Calculated properties

Formula, Case, Theory, Remark, Density of states within about 0.2 eV of the Fermi level [states/eV per atom]
MgZnIn, "(11-20) film, thickness ≈ 9 Å", optB86b-vdW, doubtful, 0.489